PBE0-D3(BJ)//ωB97X-D3(BJ) run on gas-phase dissociative ionization e⁻ + SiF3(OtBu) → SiF2(OtBu)⁺ + F + 2 e⁻ (remark: not checked against measurements) finished: thermochemical onset at 0 K = 14.30 eV
B2GP-PLYP-D3(BJ)//ωB97X-D3(BJ) run on gas-phase dissociative ionization e⁻ + Pd(allyl)2 → Pd(allyl)⁺ + allyl + 2 e⁻ (remark: not checked against measurements) finished: thermochemical onset at 0 K = 9.42 eV
PBE0-D3(BJ)//ωB97X-D3(BJ) run on gas-phase dissociative ionization e⁻ + HfCl4(SMe2) → HfCl3(SMe2) + Cl⁺ + 2 e⁻ (remark: not checked against measurements) finished: thermochemical onset at 0 K = 18.04 eV
r²SCAN-D4//ωB97X-D3(BJ) run on the gas-phase dissociative electron attachment e⁻ + c-C5F10 → C5F9 (SMILES F[C]1C(F)(F)C(F)(F)C(F)(F)C1(F)F) + F⁻, parent molecule: decafluorocyclopentane (remark: not checked against measurements) finished: thermochemical onset at 0 K = 1.32 eV
CCSD(T)//ωB97X-D3(BJ) run on electron-impact ion-pair formation from gas-phase GaCl(OH)2 giving Ga(OH)2⁺ and Cl⁻ (remark: not checked against measurements) finished: thermochemical onset at 0 K = 8.56 eV
r²SCAN-D4//ωB97X-D3(BJ) run on the gas-phase dissociative electron attachment e⁻ + GeMe3(dmae) → GeMe2(dmae) + CH3⁻, dmae: 2-dimethylaminoethoxo (remark: not checked against measurements) finished: thermochemical onset at 0 K = 3.13 eV
B2GP-PLYP-D3(BJ)//ωB97X-D3(BJ) run on electron-impact ion-pair formation from gas-phase SOBr2 giving SBr2⁺ and O⁻ (remark: not checked against measurements) finished: thermochemical onset at 0 K = 11.87 eV
CCSD(T)//ωB97X-D3(BJ) run on the gas-phase dissociative electron attachment e⁻ + Sc(OH)3 → Sc(OH)2 + OH⁻ (remark: not checked against measurements) finished: thermochemical onset at 0 K = 3.78 eV